According to r2SCAN+U, α-cobalt(II) metavanadate has a single-crystal elastic constant C11 of 126 GPa, a single-crystal elastic constant C12 of 79.4 GPa, a single-crystal elastic constant C13 of 30.9 GPa, a single-crystal elastic constant C22 of 228 GPa, a single-crystal elastic constant C23 of 76.3 GPa and a single-crystal elastic constant C33 of 87.7 GPa.
At the r2SCAN level, tetragonal ScPd₂Cu in P4/mmm shows a single-crystal elastic constant C11 of 211 GPa, a single-crystal elastic constant C12 of 122 GPa, a single-crystal elastic constant C13 of 120 GPa, a single-crystal elastic constant C33 of 213 GPa, a single-crystal elastic constant C44 of 55.5 GPa and a single-crystal elastic constant C66 of 91.4 GPa.